Task: estimate the r2SCAN result for La₆PAs₅ in C2/m.
Answer: formation energy -1.8 eV/atom

Task: estimate the r2SCAN result for a neutral Ta-on-Na antisite in NaSr3TaO6 in R-3c (44-atom cell, from the pure elements).
Answer: formation energy 3.6 eV

Q: What does vdW-DF2 give for a neutral vacancy on the S sublattice (VS) (site 6 of 6) in ordered Cd₀.₁₂₅Zn₀.₈₇₅S₀.₇₅Te₀.₂₅ in P3m1 (48-atom supercell)?
A: The theoretical gap between filled and empty levels is 0.000 eV.

Q: What does MS1 give for neutral N in an interstitial position (Nᵢ) in Rh₄Cu₅ in I4/mmm (27-atom supercell)?
A: The density of states within about 0.4 eV of the Fermi level is 0.930 states/eV per atom.

Q: What does PBEsol give for PbN₃Br in Pnma?
A: The formation energy is -0.1 eV/atom.

Task: estimate the PET-OMat-S (machine-learned potential) result for TiCoNiZn in I4̄m2.
Answer: formation energy -0.4 eV/atom

Q: What does r2SCAN give for the (001) surface of CdHg2SeO6 in P-1 (13.9 Å film)?
A: The surface energy is 0.3 J/m2.

Task: estimate the HSE06 result for a neutral Sb interstitial in Ga3Al5Sb8 in R3m (48-atom cell, from the pure elements) (remark: doubtful: it includes the strain energy of another functional's geometry).
Answer: formation energy 3.4 eV

Q: What does BEEF-vdW give for a neutral vacancy on the Ca sublattice (VCa) (site 2 of 3) in Ca₅Pd₄Au in P4/mmm (supercell size: 40 atoms, reference: pure elements) (remark: doubtful: it includes the strain energy of another functional's geometry)?
A: The formation energy is 2.4 eV.

Task: estimate the PET-MAD-S 1.6 (machine-learned potential) result for a neutral vacancy on the N sublattice (VN) in Y₄CNSe₂ in P2/m (supercell size: 32 atoms, reference: pure elements).
Answer: formation energy 4.1 eV

Task: estimate the PBEsol result for Fe3RhCo2 in P4/mmm.
Answer: lowest optical phonon at the zone centre (negative if imaginary) 128.0 cm⁻¹

Task: estimate the r2SCAN result for Nb2Mo3 in P4/mmm.
Answer: formation energy -0.1 eV/atom

Q: What does r2SCAN give for neutral antisite Pt on the Y sublattice (PtY) in YPt₂Zn in P4/mmm (32-atom supercell)?
A: The density of states within about 0.4 eV of the Fermi level is 0.285 states/eV per atom.

Q: What does PBEsol give for Cs₂ZnCl₄F in P4/mmm?
A: The formation energy is -1.6 eV/atom.

Task: estimate the PBEsol result for RuRhFe₂P₄ in Pm.
Answer: magnetic moment 0.0 μB/atom

Task: estimate the HSE06 result for ordered YHf₀.₅Zr₀.₅Zn₆ in P6̄m2.
Answer: density of states within about 0.4 eV of the Fermi level 0.331 states/eV per atom

Q: What does r2SCAN give for a neutral Mn-on-Au antisite (site 2 of 3) in MnAu5Cu2 in Pbam (32-atom cell, from the pure elements)?
A: The formation energy is -0.4 eV.

Q: What does HSE06 give for neutral antisite Pt on the La sublattice (PtLa) in La₃Pt₂In₃ in P6̄2m (supercell size: 24 atoms, reference: pure elements) (remark: doubtful: it includes the strain energy of another functional's geometry)?
A: The formation energy is 2.2 eV.

Q: What does PBEsol give for the (001) surface of Pd4Ag in Immm (20.8 Å film)?
A: The work function is 5.1 eV.

Q: What does PET-OMat-S (machine-learned potential) give for ScWO₄ in Cmmm (remark: doubtful: it relaxed to a cell whose proportions differ from the given one's by over 8%)?
A: The volume is 12 Å³/atom.

Task: estimate the LDA result for neutral antisite Sr on the In sublattice (SrIn) (site 3 of 4) in SrMg₂In₉ in P4/mmm (24-atom supercell).
Answer: density of states within about 0.4 eV of the Fermi level 0.455 states/eV per atom

Q: What does PBEsol give for ordered Ba₀.₅Sr₀.₅Te in R3m?
A: The electron effective mass is 0.47 m_e.

Q: What does PBEsol give for Hg₄Zn₂Se₃Te₃ in Cm?
A: The volume is 29 Å³/atom.

Q: What does r2SCAN give for the (101̄0) facet of Mg₃Ru₂PtSn₃ in P6̄2m (slab thickness = 6.5 Å)?
A: The surface energy is 1.3 J/m2.